Computed values

We ran r2SCAN+rVV10 with HSE06 band edges on the Cr3C(010)/Ba3As14(011) interface (remark: this method failed a lab check: a barrier's change between two metals on one substrate) and found that its electron barrier is 1.05 eV and its hole barrier is 0.707 eV. When the Nb2B3(010)/MgF2(100) interface, fit 2 is calculated with r2SCAN+rVV10 with HSE06 band edges (remark: this method failed a lab check: a barrier's change between two metals on one substrate), the electron barrier is 2.30 eV and the hole barrier is 7.34 eV. We ran r2SCAN with hybrid band edges on amorphous Al0.7La0.3O1.5 on GaN (remark: a learned potential made the glass; this method failed a lab check: barrier for electrons) and found that its electron barrier is 2.44 eV. We ran r2SCAN with HSE06 band edges on a Sn/InAs(110) stack (remark: this method failed a lab check: a barrier's change between two contacts on one III–V crystal; this method failed a lab check: a barrier's change between two nitrides or other such compounds on Si or Ge) and found that its electron barrier is -0.393 eV and its hole barrier is 0.643 eV.